Calculated properties

Within GGA-PBEsol, a two-dimensional structure of Fe2SbCl is found to have a mean distance to the nearest neighbour of 2.463 Å, a height between the outermost atoms of 3.676 Å, a lattice constant a of 3.426 Å and a mean distance from the Sb site to its 4 nearest neighbours of 2.618 Å.